Calculated properties

Crystal  Space group  Case  Functional  Remark  Result
Zr2CoSi2  C2/m, No. 12  uniaxial strain ∥ [100]: -2%  rev-vdW-DF2  -  DOS near EF (about ±0.2 eV) 0.702 states/eV per atom
Ti2IrAg  P4/mmm, No. 123  -  r²SCAN  -  DOS near EF (about ±0.2 eV) 0.860 states/eV per atom; mean Fermi velocity ⟨vF⟩ 2.983 10⁵ m/s
HfZrPd4  F-43m, No. 216  -  r²SCAN  -  DOS near EF (about ±0.2 eV) 0.874 states/eV per atom
MnTaGaC  P-3m1, No. 164  -  r²SCAN  -  DOS near EF (about ±0.2 eV) 0.347 states/eV per atom; spin polarization near EF -36.20 %; maximum atom-resolved spin moment 2.554 Bohr magnetons
Ti3Pd  I4/mmm, No. 139  -  r²SCAN  doubtful: the average over energy may be far from the value at the Fermi level itself, and can even change the other way  DOS near EF (about ±0.2 eV) 1.442 states/eV per atom
Sc3ZnN  P63/m, No. 176  -  HISS  -  DOS near EF (about ±0.2 eV) 0.139 states/eV per atom
NbCo2Ti  Fm-3m, No. 225  -  GGA-PBEsol  -  DOS near EF (about ±0.2 eV) 1.164 states/eV per atom; mean Fermi velocity ⟨vF⟩ 2.513 10⁵ m/s; spin polarization near EF 24.80 %; arithmetic mean of the Voigt and Reuss shear moduli 40.31 GPa; VRH-averaged elastic modulus E 113.0 GPa; elastic stiffness c11 223.7 GPa
Sr2NiCuSb2  P-6m2, No. 187  -  WC  -  DOS near EF (about ±0.2 eV) 0.558 states/eV per atom